{"compound": "Ge3N4", "space_group": "P63/m", "system": "β-Si3N4-type structure, in tension along [2-1-10], other stresses relaxed", "method": "RPBE", "remark": "the same calculation in r2SCAN missed its lab check; the crystal gives way abruptly", "ideal tensile strength σ_ideal at the first Cauchy stress maximum [GPa]": 31.3}
{"compound": "BeSe", "space_group": "#216", "system": "under [100] uniaxial tensile stress", "method": "DFT (r2SCAN)", "remark": "this method missed its lab check; in r2SCAN an instability sets in before the peak", "ideal tensile strength σ_ideal at the first Cauchy stress maximum [GPa]": 36.7, "σ_ideal/E": 0.351}
{"compound": "TaN", "space_group": "P-62m", "system": "ε-phase structure, in tension along [10-10], other stresses relaxed", "method": "DFT (r2SCAN)", "remark": "this method missed its lab check", "ideal tensile strength σ_ideal at the first Cauchy stress maximum [GPa]": 52.1, "σ_ideal/E": 0.113}
{"compound": "ScN", "space_group": "Fm-3m", "system": "in tension along [110], other stresses relaxed", "method": "DFT (r2SCAN)", "remark": "this method missed its lab check; in r2SCAN an instability sets in before the peak", "ideal tensile strength σ_ideal at the first Cauchy stress maximum [GPa]": 47.5, "σ_ideal/E": 0.117}
{"compound": "CrSi2", "space_group": "#180", "system": "C40 crystal, stretched in the [2-1-10] direction, cell otherwise free to relax", "method": "RPBE", "remark": "the same calculation in r2SCAN missed its lab check", "ideal tensile strength σ_ideal at the first Cauchy stress maximum [GPa]": 28.8}
{"compound": "GaS", "space_group": "#194", "system": "β-GaS type, [0001] tension, other stress components relaxed", "method": "rev-vdW-DF2", "remark": "the same calculation in r2SCAN+rVV10 missed its lab check", "ideal tensile strength σ_ideal at the first Cauchy stress maximum [GPa]": 1.25}
{"compound": "GaAs", "space_group": "#216", "system": "ordered alloy with B substituting for 1 of 8 Ga atoms, cell formula Ga7BAs8, SG F-43m, charge 0, tensile axis [111], other σ_ij = 0", "method": "DFT (r2SCAN)", "remark": "not checked against measurements; the structure may change to another form before the highest stress; the functionals may not fail in the same way; earlier instabilities weren't tested; the guest probably rearranges at a first, lower peak", "ideal tensile strength (a later, higher peak of the true stress) [GPa]": 11.3}
{"compound": "W", "space_group": "#229", "system": "ordered alloy with La substituting for 1 of 16 W atoms, neutral W15La supercell, space group Pm-3m, uniaxial tension along [100], transverse stresses relaxed", "method": "RPBE", "remark": "not checked against measurements; earlier instabilities weren't tested", "ideal tensile strength σ_ideal at the first Cauchy stress maximum [GPa]": 21.4, "nominal tensile strain at the stress maximum [%]": 11.1, "Δσ_ideal/σ_ideal(pure host) [%]": -22.0}